According to PBEsol+D3(BJ), BeZnS2 (space group P-4m2) has a static dielectric constant κ of 8.1.

At the DFT-PBEsol level, rhombohedral MgAl2HfO6 (space group R3) shows a static dielectric constant κ of 13.1.

According to r2SCAN+D3(BJ), monoclinic Au2Al2Se3Te (space group C2) (at a pressure of 6 GPa) has a static dielectric constant κ of 13.5.

According to DFT-PBEsol, trigonal LiIrS2 (space group P3m1) (remark: doubtful) has a static dielectric constant κ of 13.2.

At the DFT-PBEsol level, rhombohedral BiTlF6 (space group R-3) (-1.2% equibiaxial strain in (10-10)) shows a static dielectric constant κ of 9.6.

At the DFT-PBEsol level, AlTaO4 (space group C2/m) shows a static dielectric constant κ of 11.5.

According to LDA+U, cubic ZnSe (+2.25% axial strain in the [110] direction) has a static dielectric constant κ of 9.6. Experiment gives unstrained ZnSe (F-43m) a static permittivity of 9.2 (300 K).

According to DFT (r2SCAN), Al4CO4 (space group Cmc21) (-1% uniaxial strain along [010]) has a static dielectric constant κ of 5.9.

At the DFT-PBEsol level, rhombohedral ordered Rb0.8K0.2H (space group R-3m) (under biaxial strain of -3% in the (0001) plane, other dimensions fixed) shows a static dielectric constant κ of 7.6.

According to DFT-PBEsol, rhombohedral InAl6N7 (space group R3m) (+0.5% axial strain in the [0001] direction) has a static dielectric constant κ of 9.3.

According to DFT-PBEsol, orthorhombic BaSi2 (space group Pnma) (+1.5% axial strain in the [001] direction) (remark: doubtful) has a static dielectric constant κ of 20.4.

At the DFT-PBEsol level, monoclinic Li3Tl2Br5 (space group C2/m) (under biaxial strain of +1% in the (001) plane, other dimensions fixed) shows a static dielectric constant κ of 16.1.

At the DFT-PBEsol level, monoclinic SbNO (space group Cc) shows a static dielectric constant κ of 8.1.

According to DFT (r2SCAN), rhombohedral Al4C3 (space group R-3m) (+1.12% shear strain between [1-100] and [0001]) has a static dielectric constant κ of 15.9.

According to DFT (r2SCAN), triclinic BaLaZnNbO6 (space group P1) has a static dielectric constant κ of 38.9.

According to DFT-PBEsol, trigonal RbLiTiF6 (space group P312) has a static dielectric constant κ of 6.4.